First-principles data

## Ce-alloyed polar Pca2₁ ZrO2 with Ce on 12.5% of cation sites, (111) film at -2% biaxial strain, one quasi-random Zr28Ce4O64 cell, uniform polarization reversal through the tetragonal structure
LDA results
remark: the same calculation in r2SCAN+rVV10 missed its lab check; real films switch at far lower fields
intrinsic coercive field from the path's steepest slope (forward): 11.2 MV/cm
intrinsic coercive field from the path's steepest slope (backward): 8.6 MV/cm

## Hf0.5Zr0.5O2 (polar orthorhombic Pca2₁) doped with Ca on 6.25% of the cation sublattice and charge-balanced by vacancies on 3.12% of O sites, (111) film at 0% biaxial strain, one quasi-random Hf15Zr15Ca2O62 cell, uniform polarization reversal with the polar and spacer layers swapping roles
r²SCAN results
remark: the same calculation in r2SCAN+rVV10 missed its lab check; real films switch at far lower fields
intrinsic coercive field from the path's steepest slope (forward): 8.3 MV/cm
intrinsic coercive field from the path's steepest slope (backward): 3.9 MV/cm

## Hf0.5Zr0.5O2 (polar orthorhombic Pca2₁) doped with Sr on 3.12% of the cation sublattice and charge-balanced by vacancies on 1.56% of O sites, (001) film at -3% biaxial strain, one quasi-random Zr16Hf15SrO63 cell, uniform polarization reversal through the tetragonal structure
PBEsol results
remark: the same calculation in r2SCAN+rVV10 missed its lab check; real films switch at far lower fields
intrinsic coercive field from the path's steepest slope (forward): 11.0 MV/cm
intrinsic coercive field from the path's steepest slope (backward): 6.0 MV/cm

## polar Pca2₁ Hf0.5Zr0.5O2 with cation-site fractions of 6.25% Mg and 12.5% Nb, stress-free, one quasi-random Hf13Zr13Nb4Mg2O64 cell, uniform polarization reversal through the tetragonal structure
LDA results
remark: the same calculation in r2SCAN+rVV10 missed its lab check; the tetragonal structure is distorted; real films switch at far lower fields
intrinsic coercive field from the path's steepest slope (forward): 9.6 MV/cm
intrinsic coercive field from the path's steepest slope (backward): 13.2 MV/cm